Simulation summary

r²SCAN+D3(BJ) gives orthorhombic ZrSPo (space group Pnma) (+2% uniaxial strain along [100]) a longest distance from Zr to its first shell of neighbours of 2.556 Å and a mean transverse strain of -0.342 %.
MACE-MPA-0 (machine-learned potential) predicts that triclinic CsB$_{3}$S$_{5}$ (space group P1) (-1.5% uniaxial strain along [100]) has an energy relative to the unstrained cell of 0.879 meV/atom and a uniaxial stress, positive in tension of -0.753 GPa.
GGA-PBEsol predicts that chalcopyrite AgGaTe$_{2}$ (+1.5% biaxial strain in the (001) plane) has an energy relative to the unstrained cell of 1.999 meV/atom and a mean in-plane stress, positive in tension of 0.748 GPa.
GGA-PBEsol gives tetragonal ZrNiGe$_{4}$ (space group P4/mmm) (-1% biaxial strain in the (001) plane) a volume of 17.2 Å³/atom.
LDA gives rhombohedral GaAl$_{3}$P$_{3}$Bi (space group R3m) an energy of formation of -0.32 eV/atom.
r²SCAN+rVV10 predicts that Al4GaN4As (space group I-4m2) (-1.5% uniaxial strain along [001]) has a density of states within about 0.2 eV of the Fermi level of 0.098 states/eV per atom, an energy relative to the unstrained cell of 1.146 meV/atom and a uniaxial stress, positive in tension of -1.919 GPa.
PET-MAD-S 1.6 (machine-learned potential) predicts that CdScAlSe2Te2 (space group C2) has a bulk modulus of 28 GPa.
EAM (force field) gives tetragonal Ti$_{2}$CoAl (space group I4/mmm) (remark: doubtful: it relaxed to a cell whose proportions differ from the given one's by over 8%) a volume of 15.7 Å³/atom.
B1WC gives orthorhombic YBO$_{2}$Se (space group Cmc2$_{1}$) a computed smallest direct gap of 3.877 eV.
r²SCAN+D3(BJ)-ATM gives triclinic C$_{6}$H$_{6}$I$_{2}$N$_{2}$O (space group P$\bar{1}$) (remark: doubtful) a hole mass (harmonic mean over directions) of 4.312 m_e.
MS2 gives CaFe2C2 (space group I4/mmm) (at 6 GPa) a density of states within about 0.2 eV of the Fermi level of 0.520 states/eV per atom.
GGA-PBEsol predicts that monoclinic Ag$_{2}$Al$_{2}$S$_{3}$Te (space group C2) (+0.8% uniaxial strain along [001]) has a volume of 22.7 Å³/atom.